Computed values

According to DFT (r2SCAN), B at the Σ11 (332)[1-10] symmetric tilt grain boundary in bcc Mo (interstitial, 1.07 solute atoms per nm²) has a nearest-neighbor B-Mo distance (shortest) of 2.14 Å, a Bader charge of the B solute of -0.91 e and a change in grain boundary normal expansion with respect to the clean boundary of 0.08 Å.